Computed values

According to r2SCAN, CaY₂GaN (space group P4/mmm) has a real permittivity ε′ at 633 nm of 11 and an ε2 at 633 nm of 14.

At the r2SCAN level, NbCuZnAl (space group Pmmm) shows a real permittivity ε′ at 633 nm of 6.7 and an ε2 at 633 nm of 12.

According to r2SCAN, Ti₂NiRh₂ (space group Cmc2₁) has a real permittivity ε′ at 633 nm of 7.6 and an ε2 at 633 nm of 29.

At the r2SCAN level, L21 LuCu₂In shows a real permittivity ε′ at 633 nm of -1.3 and an ε2 at 633 nm of 18.

According to r2SCAN, ZrNiZn₂ (space group F-43m) has a real permittivity ε′ at 633 nm of -1.1 and an ε2 at 633 nm of 16.

According to r2SCAN, NaCl-type YbP has a real permittivity ε′ at 633 nm of 0.80 and an ε2 at 633 nm of 6.1.

At the r2SCAN level, Hf₃ZrC₄ (space group Pm-3m) shows a real permittivity ε′ at 633 nm of 3.1 and an ε2 at 633 nm of 15.

At the r2SCAN level, Mo2N (space group Pmmn) shows a real permittivity ε′ at 633 nm of 13 and an ε2 at 633 nm of 27.

At the r2SCAN level, ThCu4Si3 (space group P4/mmm) shows a real permittivity ε′ at 633 nm of 6.2 and an ε2 at 633 nm of 17.

According to r2SCAN, Na₂MgIn (space group F-43m) has a real permittivity ε′ at 633 nm of -14 and an ε2 at 633 nm of 40.

At the r2SCAN level, Y₂Pt₃ZnSi₄ (space group P-4m2) shows a real permittivity ε′ at 633 nm of 0.49 and an ε2 at 633 nm of 12.

At the r²SCAN+rVV10 level, AuSnGeAs (space group R3m) shows a real permittivity ε′ at 633 nm of 3.3 and an ε2 at 633 nm of 14.

At the r2SCAN level, La₂Pt₆Si (space group C2/m) shows a real permittivity ε′ at 633 nm of -1.6 and an ε2 at 633 nm of 26.

At the r2SCAN level, Cr3Si-type Ti₃Pt shows a real permittivity ε′ at 633 nm of -11 and an ε2 at 633 nm of 27.

At the r2SCAN level, Sr₃In₂Sn₂ (space group Immm) shows a real permittivity ε′ at 633 nm of 11 and an ε2 at 633 nm of 15.

At the r²SCAN+rVV10 level, NiPdTe4 (space group P2/m) shows a real permittivity ε′ at 633 nm of -18 and an ε2 at 633 nm of 21.

At the r2SCAN level, YScS (space group Pmmn) shows a real permittivity ε′ at 633 nm of -4.1 and an ε2 at 633 nm of 11.

At the r2SCAN level, ZrNbRu₂ (space group P4/mmm) shows a real permittivity ε′ at 633 nm of 14 and an ε2 at 633 nm of 24.

According to r2SCAN, Ba₂SrPt₂ (space group C2/m) has a real permittivity ε′ at 633 nm of 3.7 and an ε2 at 633 nm of 8.4.

At the r2SCAN level, HfNi₇P₂ (space group I4/mmm) shows a real permittivity ε′ at 633 nm of -3.6 and an ε2 at 633 nm of 26.

According to r2SCAN, Y₂NiAl₄Ge₂ (space group I4/mmm) has a real permittivity ε′ at 633 nm of 5.2 and an ε2 at 633 nm of 18.

According to r2SCAN, Sc3Ni4Al2 (space group C2/m) has a real permittivity ε′ at 633 nm of -1.2 and an ε2 at 633 nm of 18.

According to r2SCAN, ZrAgZn (space group P-6m2) has a real permittivity ε′ at 633 nm of -14 and an ε2 at 633 nm of 28.

At the r2SCAN level, PrZn₁₁ (space group I4₁/amd) shows a real permittivity ε′ at 633 nm of 2.6 and an ε2 at 633 nm of 46.

At the r2SCAN level, YAgAl₄Ge₂ (space group R-3m) shows a real permittivity ε′ at 633 nm of 14 and an ε2 at 633 nm of 22.

At the r2SCAN level, Ca₃Rh₄Sb₄ (space group Immm) shows a real permittivity ε′ at 633 nm of 3.1 and an ε2 at 633 nm of 14.

According to r²SCAN+rVV10, CaSb₂P (space group P4mm) has a real permittivity ε′ at 633 nm of 4.7 and an ε2 at 633 nm of 7.0.

According to r2SCAN, SrFe₄Al₈ (space group I4/mmm) has a real permittivity ε′ at 633 nm of 2.4 and an ε2 at 633 nm of 17.

According to r2SCAN, PaCoAl (space group P-62m) has a real permittivity ε′ at 633 nm of 9.8 and an ε2 at 633 nm of 30.

At the r2SCAN level, Ti₄MoC₄N (space group R-3m) shows a real permittivity ε′ at 633 nm of 4.9 and an ε2 at 633 nm of 10.

According to r2SCAN, La₃IrIn₃Sn₂ (space group P-62m) has a real permittivity ε′ at 633 nm of 6.7 and an ε2 at 633 nm of 20.

At the r²SCAN+rVV10 level, NbPo₂ (space group R3m) shows a real permittivity ε′ at 633 nm of 13 and an ε2 at 633 nm of 8.1.